With PBEsol, we obtain for ZrSiGeO6 [P2] a calculated direct band gap of 4.579 eV.